First-principles data

Compound, Space group, Functional, Electron effective mass [m₀]
Ag2LiS4U, P2/m, r2SCAN, 4.60